{"compound": "AgCl₆Fr₂Mo", "space_group": "Fm3̄m", "method": "optPBE-vdW", "G_VRH [GPa]": 10.90, "Hill-averaged Young's modulus [GPa]": 29.04, "elastic stiffness c11 [GPa]": 40.99, "elastic stiffness c12 [GPa]": 22.86, "elastic stiffness c44 [GPa]": 12.33, "largest on-site spin moment [μB]": 2.449}
{"compound": "Sc3Si5", "space_group": "P-62m", "method": "HSE06 hybrid DFT", "DOS within ~0.2 eV of E_F [states/eV per atom]": 0.297, "G_VRH [GPa]": 82.73, "Hill-averaged Young's modulus [GPa]": 196.8, "elastic stiffness c11 [GPa]": 217.9, "elastic stiffness c12 [GPa]": 54.17, "elastic stiffness c13 [GPa]": 54.17}